First-principles data

## cubic BN (boron nitride) (F-43m), Be atom occupying a B lattice site adjacent to a Be atom occupying a B lattice site (Be_B–Be_B), charge -1, spin 1/2, about C2v symmetry, nucleus: B with 4 N at 1.55 to 1.58 Å, 3.96 Å from the atom with the most spin, mean of 2 alike
HSE06 results
remark: in a test radical the isotropic part was over 25% off the all-electron value
smallest-magnitude ¹¹B A-tensor principal component: 1.77 MHz
intermediate-magnitude principal value of the ¹¹B hyperfine tensor: -2.84 MHz
boron-11 HFC principal value (largest in magnitude): -3.06 MHz
core-polarization correction to the ¹¹B Fermi-contact hyperfine coupling: -0.72 MHz